Calculated properties

a-In–Ga–Zn–O with cation ratio In:Ga:Zn = 1:4:1, O atom (bonded to 2 Ga and 1 Zn at 1.86 to 2.03 Å), defect-free, melt-quenched sample 6 by HSE06 on r2SCAN geometries (remark: such values missed their lab check; a learned potential made the glass; the sign means little, as η is near 1) -> ¹⁷O quadrupole coupling constant (C_Q) -5.56 MHz
O interstitial near the amorphous HfO₂/amorphous Al₂O₃ interface, 0.9 Å into the amorphous HfO2 from interface 1, bonded to 1 Hf + 1 O at charge +2, bonded to 2 Al + 1 Hf at charge -2, Fermi level at the VBM of amorphous HfO2, against O2 molecules by HSE (remark: one site in one model; includes a wider rearrangement of the stack; not checked against measurements) -> E_form(q = +2) -1.63 eV
short-circuited RuAl(110)/Hf₀.₅Zr₀.₅O₂(001)/RuAl(110) capacitor with a ferroelectric Pca2_1 film, 8 cation planes thick, ordered alloy, CsCl-type RuAl strained to fit the film, abrupt single-domain model, polarization counted from cubic fluorite, with 1/2 O removed and 1/2 F added for each outermost cation at its top interface, polarized away from the top interface by r2SCAN+rVV10 (remark: not checked against measurements) -> polarization along the film normal for the mid-film structure at zero electric field, with respect to cubic fluorite 56.2 μC/cm², displacement field D in the middle of the film 56.7 μC/cm², out-of-plane strain at the film center relative to bulk with the same in-plane lattice parameters -0.2 %, mean bulk cation–anion polar displacement along the out-of-plane direction 0.29 Å
low-cristobalite SiO₂(101) (single-silanol coverage: 4.9 nm⁻²), band of the bend of OH bonded to Si (the highest in wavenumber of 3 such; one mode per cell) at the reacting site after the step Hf-O-H* + ZnEt2 → Hf-O-ZnEt* + C2H6 (earlier: HfCl4 binds at O-H and loses Cl as HCl, then H2O replaces the grafted group's Cl with OH, releasing HCl (three times)), 1.6 nm² per periodic cell by r2SCAN+rVV10 (remark: not checked against measurements; the product may have lower forms) -> out-of-plane IR intensity per cell 42 km/mol
F adsorbed on clean Au(111), coverage 10.3 nm⁻², removal of one surface atom as AuF(g), 0.87 nm² slab cell by r2SCAN+rVV10 (remark: not checked against measurements; a rebuilt layer, which a real surface needn't reach; an upper bound) -> lowest-energy removal cost among the sites examined, any ligands taken off the surface 3.20 eV
amorphous indium zinc oxide with an atomic In:Zn ratio of 2:1, Zn atom (bonded to 4 O; to 5 O without the defect; 1.85 Å from the defect) at an O vacancy (charge +2; the missing O was bonded to 1 In and 3 Zn; nearest metals Zn at 1.8 Å, Zn at 2.0 Å, In at 2.7 Å, Zn at 2.7 Å and In at 3.3 Å) by r²SCAN (remark: such values missed their lab check; a learned potential made the glass) -> ⁶⁷Zn quadrupole coupling constant (C_Q) 16.8 MHz, electric-field-gradient (EFG) asymmetry η 0.60
clean Si₀.₅Ge₀.₅(100) p(2x2) slab with tilted dimers, one impact of a neutral 15 eV Ar atom, impinging along the normal, 0.1 Å off the middle of the widest gap between top atoms, lateral distances 0.51 Å to Ge sitting 2.9 Å below the top and 1.52 Å to Ge sitting 4.3 Å below the top, 0 K slab, when the force on the projectile peaks by r2SCAN+rVV10 on r2SCAN geometries (remark: not checked against measurements; one trajectory, not a mean) -> potential energy V (zero for the slab at rest with the projectile far away) 9.83 eV
cubic Y2O3 in Ia-3, interstitial H next to interstitial O, charge 0, spin 1/2, about C1 symmetry, nucleus: Y with 6 O at 2.25 to 2.30 Å, 4.18 Å from the atom with the most spin by DD-PBE0 on HSE06 geometries (remark: this charge is never the stable one; the isotropic part lacks core polarization) -> isotropic part of the ⁸⁹Y hyperfine tensor -4.25 MHz, ⁸⁹Y uniaxial hyperfine constant (A∥ − a_iso)/2 -1.67 MHz
tetragonal ordered Mg₀.₅Zn₀.₅Se in P4̄m2, interstitial platinum, ordered alloy by G₀W₀@r2SCAN + r2SCAN+rVV10 relaxation energies (remark: a lower state may be missing; spin-orbit coupling matters here, and is left out; less sure for a partly filled d or f shell; a charge may not be stable; the host's gap may be too narrow; not converged with the cell's size; not checked against measurements) -> (2+/+) double donor level above the valence band 0.69 eV, (+/0) donor level above the valence band 0.92 eV
reaction Rh(cod)(Cp)* + O* → Rh(Cp)* + cyclo[CH(O)CH2CH2CHCHCH2CH2CH]* on Rh(100), cod: 1,5-cyclooctadiene by rev-vdW-DF2 (remark: this method puts whole depositions too far uphill) -> ΔE_rxn (species adsorbed separately) -1.38 eV
a-In–Ga–Zn–O with cation ratio In:Ga:Zn = 1:3:6, Ga atom (bonded to 4 O at 1.82 to 1.95 Å), defect-free, melt-quenched sample 8 by HSE06 on r2SCAN geometries (remark: such values missed their lab check; a learned potential made the glass) -> ⁷¹Ga quadrupolar coupling constant C_Q 20.7 MHz
Cu in Fm-3m, cleavage through a sheet of Ir on Cu sites in the (100) plane, 3.92 Ir per nm² or 1 per 4 primitive cells of the plane, neutral cell, cut between atomic planes 1.79 Å apart by r²SCAN -> unrelaxed separation energy at an opening displacement of 2.2 Å 3.551 J m-2, unrelaxed cleavage energy at full separation 3.900 J m-2
Si-O bond rupture in the Si(CH₂CH₂CF₃)(OH)₂-OSiH₃ model cluster by water in aqueous solution, representing a low-k film or a silane monolayer, associative reaction in pure water with 3 more waters included explicitly by r2SCAN-D4/SMD//B3LYP-D4 (remark: this method missed its lab check; in ωB97M-V/SMD it lies below a neighboring minimum, so is no barrier from that side) -> G_rel of the 1st TS (Si–O formation with 2-fold H transfer, 25 °C, separated reactants as reference) 83.4 kJ mol⁻¹, free energy of the second transition state (Si–O bond breaking and hydrogen transfer) with respect to the isolated reactants at 25 °C 84.4 kJ mol⁻¹
wurtzite AlN in P63mc, Os on Al's site, charge +3, spin 1, about C3v symmetry, nucleus: Os with 4 N at 1.86 to 1.90 Å, part of the defect and with the most spin by HSE (remark: transition-metal guests' couplings missed their lab check; the orbital term is left out, and may be large; the isotropic part lacks core polarization; in a test radical the isotropic part was over 25% off the all-electron value) -> Os-189 anisotropic HFCC b (A∥ = a + 2b) 14.9 MHz
MgO in Fm-3m, C on O's site, net spin 0 μB at charge +6 and 1 μB at charge +5 by HISS (remark: it has rearranged away from the named sites; one charge is never the lowest (negative U); an unsure charge correction; such barriers missed their lab check, and real ones can be far lower) -> Marcus electron-capture barrier, q = +6 2.31 eV, classical hole capture barrier at charge +5 from the configuration coordinate diagram 0.40 eV, Marcus barrier for hole capture in charge state +5 0.35 eV
TaI₅ adsorbate on the Al termination of Al₃Ta(110) with an existing CH₃ adlayer (7.2 CH₃ nm⁻²), slab cell with a surface area of 1.4 nm² by r2SCAN+rVV10//rev-vdW-DF2 (remark: the same calculation in rev-vdW-DF2 missed its lab check on clean surfaces; an adsorbed state may be short-lived; the layer has a lower arrangement that the search missed; it binds differently on the clean surface) -> coverage-induced change in adsorption energy from the clean surface (positive if weaker) 2.17 eV
SiH₃SiH₂SiH₂–H bond-breaking step Si₃H₈* → SiH₃SiH₂SiH₂* + H* on Si-terminated t-WSi₂(112) with 9.6 CO nm⁻² preadsorbed, slab cell with a surface area of 1.24 nm² by harmonic transition-state theory on RPBE//rev-vdW-DF2 (remark: the surface itself rearranges; the layer rearranges into a lower form than its reference; the layer has a lower arrangement that the search missed; counts from the reactant's rearranged layer; the top may be too high, as its layer is in a higher form than the reactant's; the search may have missed a lower arrangement of the layer; may include a further rebuilding of the surface; the layer is metastable; only an estimate, as no saddle converged; the reactant is unbound in this method, so this means little) -> log10 of the forward rate constant in s⁻¹ at 200 °C -6.1, log10 of the forward rate constant in s⁻¹ at 300 °C -3.1, log10 of the forward rate constant in s⁻¹ at 400 °C -1.0
NbAl3 in I4/mmm, D022 structure, in tension along [101], other stresses relaxed by RPBE (remark: the same calculation in r2SCAN missed its lab check) -> theoretical tensile strength, taken at the first true-stress peak 19.3 GPa
the reaction SiH2Cl2* → SiHCl2* + H* on Si-terminated TaSi2(10-12) precovered with 15.7 F per nm², 1.53 nm² cell by harmonic transition-state theory on r2SCAN+rVV10//rev-vdW-DF2 (remark: the same calculation in rev-vdW-DF2 missed its lab check on clean surfaces' barriers; the layer has a lower arrangement that the search missed; the surface itself rearranges; counts from the reactant's rearranged layer; the search may have missed a lower arrangement of the layer; may include a further rebuilding of the surface) -> log10 of the reactive sticking probability at 300 °C, assuming no blocking by the layer -16.4
amorphous gallium zinc oxide with an atomic Ga:Zn ratio of 2:1, Ga atom (with a share of the trapped electrons; neighbours O at 1.88, 1.99, 2.09 and 2.12 Å; nearest metal Ga at 2.52 Å; 2.5 Å from the defect) at interstitial H (charge -1; as a hydroxyl; nearest metals Ga at 2.4 Å, Ga at 2.5 Å, Ga at 2.6 Å, Ga at 2.8 Å and Zn at 3.0 Å) by LAK ΔSCF on r2SCAN geometries (remark: not checked against measurements; a learned potential made the glass; metals trap two of the electrons; includes a lasting rearrangement of the glass; without the cell's charged background, about 0.2 eV higher per unit of positive charge) -> ΔBE(Ga 2p) relative to the Ga mean in the defect-free film -0.27 eV
clean α-Al₂O₃(0001) slab, Cl atom (bonded to Al, and to Al of the surface; one of 2 alike) of intact adsorbed AlMeCl2, surface concentration Γ = 0.73 nm⁻² by PBEsol ΔSCF on r2SCAN+rVV10 geometries (remark: its lab check passed, but had no case like this) -> Cl 2p3/2 BE (vs. E_vac of the adsorbate-free surface, one-point calibration to experiment) 204.94 eV
amorphous indium zinc oxide with an atomic In:Zn ratio of 5:1, In atom (bonded to 5 O at 2.10 to 2.36 Å), defect-free, melt-quenched sample 6 by HSE06 on r2SCAN geometries (remark: such values missed their lab check, which had only other elements; a learned potential made the glass) -> quadrupole coupling constant C_Q of ¹¹⁵In -220 MHz
h-boron nitride in P6₃/mmc, substitutional oxygen on the nitrogen site paired with substitutional silicon on the boron site, -2 charge state, lattice parameters fixed at experimental values by r²SCAN -> net atomic charge from Bader analysis for one B atom 2.9 Å from the center of the defect 2.29 e, net atomic charge from Bader analysis for one N atom 3.0 Å from the center of the defect -2.22 e, net atomic charge from Bader analysis for one B atom 3.0 Å from the center of the defect 1.58 e, net atomic charge from Bader analysis for one B atom 3.1 Å from the center of the defect 2.20 e, net atomic charge from Bader analysis for one N atom 3.2 Å from the center of the defect -2.20 e, net atomic charge from Bader analysis for one B atom 3.3 Å from the center of the defect 2.21 e
amorphous gallium zinc oxide with an atomic Ga:Zn ratio of 5:1, Ga atom (bonded to 5 O at 1.85 to 2.21 Å), defect-free, melt-quenched sample 5 by HSE06 on r2SCAN geometries (remark: such values missed their lab check; a learned potential made the glass) -> ⁷¹Ga quadrupolar coupling constant C_Q -23.0 MHz